1. monoclinic hafnia (space group P2$_1$/c, #14), La replacing Hf neighboring Zr replacing Hf, charge +2, spin 3/2, about C1 symmetry, nucleus: O with 2 Hf at 2.05 to 2.11 Å, 1 O at 2.10 Å and 1 La at 2.34 Å, 6.03 Å from the atom with the most spin: DD-PBE0 on HSE06 geometries a$_{iso}$(¹⁷O) -18.1 MHz, ¹⁷O anisotropic hfi parameter (A∥ − a)/2 -26.7 MHz, quadrupolar coupling constant χ of oxygen-17 -8.05 MHz, net unpaired spin inside the atomic Voronoi polyhedron 0.482 electrons
2. α-cristobalite SiO2(101) with 4.9 single silanols per nm², O atom (in C9H21O3Ti; bonded to C and Ti; one of 3 alike) of the adsorbed product of the step O-SiMe3* + Ti(OiPr)4 → O-Ti(OiPr)3* + SiMe3(OiPr) (earlier: SiMe3(NMe2) binds at O-H and loses NMe2 as HNMe2), coverage 0.61 per nm²: r2SCAN ΔSCF on r2SCAN+rVV10 geometries (remark: its lab check passed, but had no case like this; the product may have lower forms) binding energy E$_b$ of the oxygen 1s level with respect to the vacuum level of the surface without adsorbates (calibrated to one measured line) 537.10 eV, O 1s binding energy shift relative to the substrate peak -0.87 eV, initial-state contribution to the O 1s core-level shift relative to the substrate peak 0.09 eV, final-state contribution to the O 1s core-level shift relative to the substrate peak -0.96 eV